According to r2SCAN with spin–orbit coupling, electrons in zirconium(I) chloride (ZrCl) (R-3m) (remark: The undoped crystal's own electrons and holes change the coefficient by 10 μV/K or more up to 10²¹ per cm³ at 300 K, up to 10²¹ at 600 K and up to 10²¹ at 900 K, and the second set's often at heavier doping and lower temperature too. Those values hang on the overlap, and on giving electrons and holes the same relaxation time. r2SCAN can close a real gap. HSE06 gives these bands no gap) has a Seebeck coefficient at 900 K and a carrier concentration of 1e+18 cm⁻³ of -47 uV/K, a Seebeck coefficient at 900 K and a carrier concentration of 1e+19 cm⁻³ of -47 uV/K, a Seebeck coefficient at 900 K and a carrier concentration of 1e+20 cm⁻³ of -52 uV/K and a Seebeck coefficient at 900 K and a carrier concentration of 1e+21 cm⁻³ of -82 uV/K.

According to HSE06 with spin–orbit coupling, holes in TiPtSr2O6 (I4/m) has a Seebeck coefficient at 900 K and a carrier concentration of 1e+18 cm⁻³ of 821 uV/K, a Seebeck coefficient at 900 K and a carrier concentration of 1e+19 cm⁻³ of 623 uV/K, a Seebeck coefficient at 900 K and a carrier concentration of 1e+20 cm⁻³ of 424 uV/K and a Seebeck coefficient at 900 K and a carrier concentration of 1e+21 cm⁻³ of 227 uV/K.